DFT results

With r²SCAN + T-matrix and Boltzmann transport, we obtain for Sn on C's site in 3C-SiC (space group F-43m) (neutral) (remark: this method missed its lab check; may not be converged in the phonon mesh) a critical defect density nc for a 10% loss of lattice thermal conductivity (LTC) at 300 K of 1.6e+18 cm⁻³ and a critical defect density nc for a 50% loss of lattice thermal conductivity (LTC) at 300 K of 4.2e+19 cm⁻³.